Q: What does r²SCAN give for the (100) Ta2NiP surface (P21/m, monoclinic) (NM calculation)?
A: The vacuum work function is 4.43 eV.

Task: estimate the r²SCAN result for the (310) surface of NaPt4Ga2 (P42/mnm).
Answer: vacuum work function 4.30 eV

Q: What does r²SCAN give for the (116) Mg7Au2In surface (I4/mmm, tetragonal)?
A: The vacuum work function is 3.81 eV.

Task: estimate the r²SCAN result for the (101) Ta4CoBe surface (P4/mcc, tetragonal) (NM calculation).
Answer: vacuum work function 4.24 eV

Task: estimate the GGA-PBEsol result for the (210) LuRuB2 surface (Pnma, orthorhombic).
Answer: vacuum work function 4.24 eV

Q: What does r2SCAN+rVV10 give for the (130) V3C2 surface (Cmcm, orthorhombic)?
A: The vacuum work function is 4.31 eV.

Task: estimate the r²SCAN result for the (311) surface of Fe8Ni (C2/m).
Answer: vacuum work function 4.88 eV

Q: What does r²SCAN give for the (116) surface of Nb2W3 (I4/mmm)?
A: The vacuum work function is 3.95 eV.